Simulation summary

| Compound | Space group | Case | Functional | Remark | Result |
|---|---|---|---|---|---|
| copper mercury aluminum selenide (CuHg2AlSe4) | No. 121 | - | DFT-r2SCAN | - | density ρ 6.623 g/cc; mean nearest-neighbour distance 2.483 Å; length of lattice vector a 5.828 Å; unit cell dimension c 11.92 Å; average Hg-site bond length (4 nearest neighbors) 2.670 Å |
| IrPdCuGa | F-43m | at 2.5 GPa | optB88-vdW | - | V/N 13.9 Å³ per atom |
| silver indium ditelluride | No. 122 | +0.75% uniaxial strain along [110] | DFT-r2SCAN | - | lowest q = 0 optical phonon frequency ν_opt (minus sign if imaginary) 29.09 1/cm |
| KAsF6 | R-3 | +1.5% uniaxial strain along [0001] | DFT-r2SCAN | - | lowest q = 0 optical phonon frequency ν_opt (minus sign if imaginary) 67.25 1/cm; orientationally averaged electronic relative permittivity εr,∞ 1.957; long-wavelength index of refraction (isotropic average) 1.399; extraordinary minus ordinary refractive index 0.010 |
| titanium platinum selenide (TiPt2Se6) | No. 164 | at 6 GPa | HSE06+D3(BJ) | - | calculated bandgap energy 0.00 eV |
| LaRu intermetallic | No. 221 | - | DFT-r2SCAN | - | density ρ 8.915 g/cc; mean nearest-neighbour distance 3.074 Å; length of lattice vector a 3.549 Å; average La-site bond length (8 nearest neighbors) 3.074 Å |
| CuC4N2H4Cl2 | No. 12 | at 6 GPa | HSE06+D3(BJ) | without LO-TO splitting | highest-frequency Γ mode without LO–TO splitting 3294 1/cm |
| vanadium palladium nitride (V3PdN) | No. 221 | - | PET-OMAD-S (machine-learned potential) | without LO-TO splitting | highest-frequency Γ mode without LO–TO splitting 730 1/cm |